An N atom (in C6H18N3Ti; bonded to 2 C and Ti, and to W of the surface) of the adsorbed product of the step Ti(NMe2)4 → Ti(NMe2)3* + NMe2* on O-covered W(110) (0.50 ML, threefold sites, 2×1) (areal coverage of 0.88 per square nanometer) was studied in r2SCAN on r2SCAN+rVV10 geometries (remark: the product may have lower forms), where its Bader charge on N in the ground state equals -1.24 e, its atoms-in-molecules (AIM) charge on N with the core vacancy present and its charge counted equals -1.20 e and its ΔN_Bader of the adsorbate (core-hole state minus ground state, overestimates charge transfer) equals 0.55. interstitial H near the Al2O3–InAs(001) interface (In-terminated InAs) (4.5 Å into the amorphous Al2O3 from interface 2, the lower cation-terminated (001) face of InAs against Al2O3, bonded to 1 O at charge +1, bonded to 2 Al at charge -1) was studied in HSE (remark: one site in one model), where its total spin magnetization in charge state +1 equals 0.00 μ_B, its distance from the H atom to its nearest bonded neighbor, O, in the +1 charge state equals 0.959 Å and its IAO charge on the hydrogen atom (q = +1) equals 0.39 e. MgZnO2 (Pmc21) with Sb on 12.5% of the Zn sites (2.6×10²¹ cm⁻³) (ordered alloy, periodic array of neutral dopants, at the undoped r2SCAN lattice, site symmetry m, no spin-orbit coupling) was studied in HSE06 on r2SCAN geometries (remark: not checked against measurements; the host is distorted throughout the cell; another form is close in energy, and other methods may prefer it), where its calculated mean energy of the minority-spin Sb s level in the gap (above the valence band edge) equals 1.69 eV, its calculated bottom of the minority-spin Sb s level in the gap (above the valence band edge) equals 1.60 eV, its calculated top of the minority-spin Sb s level in the gap (above the valence band edge) equals 1.76 eV, its filling of the minority-spin Sb s level in the gap equals 100 % and its share on Sb of the minority-spin Sb s level in the gap equals 29 %. Within rev-vdW-DF2, chlorine atom adsorbed on Al/Rh-terminated RhAl (110) at an AlCl precoverage of 5.9 per nm² (1.01 nm² surface supercell) (remark: an adsorbed state may be short-lived) is found to have a minimum adsorbate–surface Cl–Al distance of 2.44 Å and a minimum adsorbate–surface Cl–Rh distance of 2.57 Å. Within r2SCAN on HSE06 geometries, S on O's site in HfZrO4 (space group Pc) (polar orthorhombic phase, Hf and Zr in alternate (001) planes, charge +3, spin 1/2, on the O site with 2 Hf and 1 Zr at a mean 2.11 Å, about C1 symmetry, nucleus: O with 1 S at 1.64 Å, 2 Hf at 2.22 to 2.31 Å and 1 Zr at 2.53 Å, 1.64 Å from the atom with the most spin) (remark: this charge is never the stable one) is found to have a CQ(¹⁷O) of -9.72 MHz and a local spin population from Voronoi analysis of 0.050 electrons. an isolated slab with 8 metal-atom layers built from bulk ferroelectric Pca21 HfO2 in the (101) orientation (polar axis along c, 1 HF adsorbed on each surface per 36 Å² cell) was studied in LDA on r2SCAN+rVV10 geometries (remark: not checked against measurements; includes the effect of the field from its faces' net charge; it may have no barrier to the lower form; only metastable), where its surface excess energy per unit area relative to the parent crystal and gaseous HF at 0 K, averaged over both sides equals 0.846 J m-2 and its energy with respect to the bulk monoclinic (P21/c) phase and isolated HF at 0 K equals 288.9 meV per cation. Within ωB97M-V//ωB97X-D3(BJ), the gas-phase ligand-exchange reaction MoF6 + GeH4 → MoHF5 + GeH3F (remark: not checked against measurements) is found to have a 298 K activation enthalpy for the singlet channel measured from the separated-reactant asymptote of 111.0 kJ/mol. An O atom (neighbours Ga at 1.97 Å (which has 6 O), In at 2.10 Å (5 O), In at 2.11 Å (4 O); 3.18 Å from the defect) at an O vacancy with one H 3.1 Å away (charge 0; as H on metal; the missing O was bonded to 1 In, 1 Ga and 2 Zn; the metals nearest to the vacant site are Zn at 1.9 Å, In at 2.2 Å, In at 2.4 Å, Ga at 2.7 Å and Ga at 3.4 Å) in a-In–Ga–Zn–O with cation ratio In:Ga:Zn = 4:2:3 was studied in r²SCAN (remark: not checked against measurements; a learned potential made the glass; it may ionize in a larger cell; this form is never the stable one in HSE06), where its one-third of the trace of the ¹⁷O hyperfine tensor equals -66.7 MHz, its principal value of A(¹⁷O) with the smallest magnitude equals -57.2 MHz, its principal ¹⁷O hyperfine coupling constant of intermediate magnitude equals -57.5 MHz and its largest-magnitude principal component of the oxygen-17 hyperfine interaction equals -85.3 MHz. Within r²SCAN, decohesion between adjacent (111) planes in lithium fluoride (space group Fm-3m, no. 225) (cleaved between atomic layers 1.15 Å apart, one surface Li-terminated and the other F-terminated) is found to have a dangling-bond density of the as-cut surface of 43.5 per nm² and a longitudinal modulus along the plane normal of 176 GPa. Within r2SCAN+rVV10, the reaction O-Ti(OiPr)3* + H2O → O-Ti(OH)(OiPr)2* + iPrOH (co-reactant's ligand exchange; following O-H* + Ti(OiPr)4 → O-Ti(OiPr)3* + iPrOH; the grafted Ti is bonded to one O and one OH of the surface) on anatase TiO2(001) with a terminal hydroxyl coverage of 4.7 OH/nm² (surface cell area 1.28 nm²) (remark: this method missed its lab check on barriers; a higher saddle may lie on the way; a lower path may exist; other bonds change too; the saddle covers only a later part of the step; the saddle covers only part of the step) is found to have a reverse barrier from the adsorbed products of 0.03 eV. Within r2SCAN-D4/SMD//B3LYP-D4, the aqueous cleavage of the Si-N bond of Si(OSiH3)2(NH2)-NHSiH3 (a cluster model of silicon oxynitride) by F⁻ with NH4⁺ (3 further explicit waters, etchant at 1 mol/L, its parts already together, associative path) (remark: this method missed its lab check) is found to have a relative Gibbs energy of intermediate 3 (adduct, 25 °C, separated reactants = 0) of 21.3 kJ/mol, a ΔG‡ of TS4 (H transfer) measured from the separated reactants at 25 °C of 20.8 kJ/mol, a Gibbs free energy of the fourth intermediate (adduct) relative to the separated reactants at 25 °C of 16.4 kJ/mol, a ΔG‡ of TS5 measured from the separated reactants (H-transfer step, 25 °C) of 11.4 kJ/mol, a free-energy difference at 25 °C (fifth intermediate, an adduct, minus separated reactants) of -11.3 kJ/mol and a relative free energy of TS6 (Si-N scission, 25 °C, isolated reactants = 0) of 1.0 kJ/mol. Within DD-r2SCAN, Ge on Zr's site next to Nb on Zr's site in monoclinic ZrO2 (space group P21/c) (in its lowest form at each charge) (remark: its two charges lie on unlike sites or axes; not checked against measurements) is found to have a transition level ε(-2/-1) measured from the VBM of 4.55 eV, a dε(-1/-2)/dP, referenced to the VBM of 26 meV/GPa and a pressure derivative of the (-1/-2) level depth below the conduction-band minimum of -24 meV/GPa. an In atom dissolved interstitially in amorphous W50Si20N30 (geometry-optimized from the largest cavities, site average) was studied in PBEsol on r2SCAN geometries (remark: the same calculation in r2SCAN missed its lab check; a learned potential made the glass; the glass settled further at some sites; other atoms move most in some hops; single hops understate the barrier to diffusion), where its activation energy of the lowest-barrier elementary jump equals 2.00 eV. Tm-doped polar orthorhombic ZrO2 (Pca2₁) with Tm on 6.25% of cation sites and charge-compensating vacancies on 1.56% of O sites (σ = 0, single SQS configuration, Zr30Tm2O63) was studied in r²SCAN (remark: not checked against measurements), where its lattice parameter a equals 5.293 Å, its lattice parameter b equals 5.085 Å and its c-axis lattice parameter equals 5.122 Å. The reaction Si-H + HBr → Si-Br + H2 of one molecule with one Si-H bond in hydrogenated amorphous silicon (a-Si:H) containing 10% hydrogen (H12Si108 supercell) (lowest of all such bonds tested) was studied in PBE0-D3(BJ) on r2SCAN+rVV10 geometries (remark: barely checked against measurements; a learned potential made the glass; some cells of the glass have a lower form; probably about 0.2 eV too low, to judge by coupled cluster on molecules; the molecule may have easier ways to react; a higher saddle may lie on the way), where its barrier height ΔE‡ relative to the infinitely separated molecule and glass equals -0.09 eV. Within binary-encounter-Bethe (BEB) theory on G0W0 levels//ωB97X-D3(BJ), gaseous SiCl(SH) (name: chloro(sulfanyl)silicon) (remark: not checked against measurements) is found to have a kiz (Maxwellian, Te = 2 eV) of 4e-16 m³/s, a kiz (Maxwellian, Te = 3 eV) of 3.1e-15 m³/s, a kiz (Maxwellian, Te = 5 eV) of 1.9e-14 m³/s and a kiz (Maxwellian, Te = 10 eV) of 9.1e-14 m³/s. An O atom (neighbours Ga at 1.85 Å (which has 4 O), Zn at 1.91 Å (4 O), In at 2.16 Å (5 O); 1.68 Å from the defect) at an O vacancy (charge +2; the missing O was bonded to 1 In, 1 Ga and 2 Zn; nearest metals Zn at 1.9 Å, Ga at 2.0 Å, Zn at 2.4 Å, In at 2.5 Å and Ga at 3.2 Å) in amorphous InGaZnO4 (a-InGaZnO4) was studied in r2SCAN ΔSCF (remark: not checked against measurements; a learned potential made the glass; without the cell's charged background, about 0.2 eV higher per unit of positive charge), where its ΔEB(O 1s) with respect to the pristine-film O average equals 0.20 eV. the wet-chemical oxidation of the Ge-H bond of GeH3-H by H2O2 with added HCl in aqueous solution (concerted oxidation pathway, 3 extra explicit waters, 1 mol L⁻¹ pre-associated etchant) was studied in ωB97M-V/C-PCM//B3LYP-D4 (remark: this method missed its lab check; B3LYP-D4 and ωB97M-V disagree, so the saddle may be misplaced; probably too high, as this functional overestimates saddles with a long O-O bond; ωB97M-V's barriers for Ge and SiGe are far above those from measured etch rates), where its ΔG‡(25 °C, largest rise from reactants or any earlier minimum) equals 135.0 kJ/mol and its log10 of the reaction rate per bond in 1/s from the Eyring equation at 25 °C with the preassociated etchant complex at 1 M equals -10.9. Within optB88-vdW//rev-vdW-DF2, the reaction Cu(acac)2(g) + 15 H2O2(g) → Cu(s) + 2 CH2CO(g) + 6 CO2(g) + 20 H2O(g) (acac: acetylacetonate) (remark: this method missed its lab check, putting depositions too far uphill) is found to have an electronic reaction energy ΔEr of -43.66 eV, a Gibbs free energy change at 200 °C for gaseous reactants and products each at 1 bar of -52.26 eV, a Gibbs free energy change at 300 °C for gaseous reactants and products each at 1 bar of -53.93 eV and a Gibbs free energy change at 400 °C for gaseous reactants and products each at 1 bar of -55.56 eV. Within harmonic transition-state theory on rev-vdW-DF2, the reaction N2* → 2 N* on Al/Cu-terminated θ-CuAl2(101) (remark: this method missed its lab check on barriers) is found to have a log10 of the forward rate constant in s⁻¹ at 200 °C of 5.3, a log10 of the forward rate constant in s⁻¹ at 300 °C of 5.9, a log10 of the forward rate constant in s⁻¹ at 400 °C of 6.4 and a reactive sticking coefficient at 300 °C (log10) of -6.5. An O atom (bonded to 1 In and 2 Ga; 3.75 Å from the defect) at an O vacancy holding two H (charge +2; as one H on metal and a hydroxyl; the missing O was bonded to 2 In and 1 Ga; nearest metals Ga at 1.8 Å, In at 2.1 Å, In at 2.5 Å, Ga at 2.9 Å and Zn at 3.1 Å) in a-In–Ga–Zn–O with cation ratio In:Ga:Zn = 2:3:1 was studied in LAK on r2SCAN geometries (remark: such values missed their lab check; a learned potential made the glass), where its nuclear quadrupole coupling constant C_Q of ¹⁷O equals 4.17 MHz. Within PBEsol on r2SCAN geometries, an Os dopant on a B site (Os_B) in titanium diboride (space group P6/mmm, no. 191) (remark: not checked against measurements; may not be converged with the cell's size) is found to have a dissolution energy of Os with elemental bulk Os and B as reference states of 8.46 eV. Within HSE06 on r2SCAN+rVV10 geometries, HfO2 (polar orthorhombic, No. 29) doped with Sc and V on 3.12% and 3.12% of the cation sites respectively (σ = 0, Hf30ScVO64 SQS (one configuration), homogeneous P reversal through P4_2/nmc) is found to have a calculated band gap (at the transition state) of 3.65 eV. diffusion of the pair of substitutional As and a vacancy on Si sites along the Σ11 (113)[1-10] symmetric tilt grain boundary in fluorite CoSi2 was studied in GGA-PBEsol (remark: not checked against measurements), where its point-defect segregation energy from bulk CoSi2 (negative if exothermic) equals -1.78 eV. A Zn atom (bonded to 4 O; 3.47 Å from the defect) at an O vacancy (charge +2; the missing O was bonded to 2 In and 2 Zn; nearest metals Zn at 2.1 Å, In at 2.3 Å, In at 2.3 Å, Zn at 2.4 Å and Zn at 3.5 Å) in a-In–Ga–Zn–O with cation ratio In:Ga:Zn = 2:1:3 was studied in r²SCAN (remark: not checked against measurements; a learned potential made the glass; without the cell's charged background, about 0.2 eV higher per unit of positive charge; with the core hole its sign may differ), where its initial-state contribution to the Zn 1s binding energy shift from the average over Zn atoms in the defect-free film equals -0.01 eV and its defect-induced initial-state shift in the Zn 1s binding energy of the same atom equals 0.07 eV. the aqueous conversion of [Co(C7H6N2)(OH)(H2O)3]⁺ (trigonal bipyramidal, quartet, ligand bound by 1 ring N, protonated at ring N) to [Co(C7H5N2)(H2O)5]⁺ (octahedral, quartet, ligand bound by 1 ring N) (balanced by liquid water; ligand, in any protonation state: benzimidazole) was studied in ωB97M-V/SMD//B3LYP-D4 with no outer waters (remark: not checked against measurements), where its change in standard Gibbs free energy at 25 °C equals 3.1 kJ/mol. Within rev-vdW-DF2, an ordered monolayer of the phosphonic acid C4H11O3P (R-PO(OH)2 → RPO3* + H2, R = butyl) on bare Al(111) (remark: not checked against measurements; a thicker slab binds a little more weakly; a small difference, which magnifies errors; at one density or more, the molecules pull a cation off the surface, and may etch it) is found to have a grafting energy per additional molecule between grafting densities of 4.15 and 4.84 nm⁻² (negative = favourable) of -8.2 eV. An N dangling bond (backed by three Ga) with O in place of the N (charge 0; 1.0 Å into the GaN from the interface at the N face (000-1) of GaN; nearest its centre are O at 0.0 Å, Ga at 1.9 Å and Ga at 1.9 Å) in a stack of polar-oriented GaN with SiO2 overlayers was studied in PBEsol on HSE06 geometries (remark: atoms' shifts narrowly missed their lab check; one small model of the interface), where its defect-induced N 1s BE shift in the initial-state approximation (one atom, 3.1 Å from the defect center) equals 0.06 eV, its defect-induced O 1s BE shift in the initial-state approximation (one atom, 3.1 Å from the defect center) equals -0.05 eV, its average initial-state N 1s BE shift due to the defect for 4 atoms 3.2 Å from its center equals 0.07 eV, its defect-induced N 1s BE shift in the initial-state approximation (one atom, 3.3 Å from the defect center) equals 0.10 eV and its defect-induced O 1s BE shift in the initial-state approximation (one atom, 3.4 Å from the defect center) equals -0.06 eV. SiIN(CH3)2* dissociation into N(CH3)2* + SiI* on the silicon-terminated (210) surface of HfSi (b < c < a setting) was studied in r2SCAN+rVV10//rev-vdW-DF2 (remark: the same calculation in rev-vdW-DF2 missed its lab check), where its energy barrier for the surface reaction from the adsorbed initial state equals 1.01 eV. A Rh dopant on a Zn site (Rh_Zn) in cubic zinc monosulfide (under the most favourable growth conditions for the dopant, Δμ_Rh = -0.25 eV and Δμ_Zn = -1.07 eV relative to the elemental phases) was studied in r2SCAN with HSE06 band edges (remark: not checked against measurements), where its defect formation energy E^f for a mid-gap Fermi level equals 1.72 eV. The band of the Ge-Si stretch of SiH2 bonded to Cl and Ge (mixed with the motion of the slab's own bonds; one mode per cell) at the reacting site after the step SiH3Cl(g) → SiH2Cl* + H* (at the two atoms of one dimer (bare Si and bare Ge)) on clean Si(001)-(2×1) surface (2.4 nm² supercell) was studied in r2SCAN+rVV10 (remark: the product may have lower forms), where its harmonic vibrational frequency equals 357 cm^-1 and its harmonic wavenumber ν̃ of the deuterated analogue (D instead of H) equals 341 cm^-1. Within transition-state theory with Eckart tunneling on PW6B95-D3(BJ)//ωB97X-D3(BJ), Nb(CH3)3Cl2 + HI → Nb(CH3)3ClI + HCl (gas-phase protonolysis) (remark: the same calculation in ωB97M-V missed its lab check on rates) is found to have a decadic logarithm of the reaction rate constant in cm³ per molecule per second at 100 °C in the high-pressure limit of -21.3, a decadic logarithm of the reaction rate constant in cm³ per molecule per second at 200 °C in the high-pressure limit of -19.6, a decadic logarithm of the reaction rate constant in cm³ per molecule per second at 300 °C in the high-pressure limit of -18.5 and a decadic logarithm of the reaction rate constant in cm³ per molecule per second at 400 °C in the high-pressure limit of -17.7.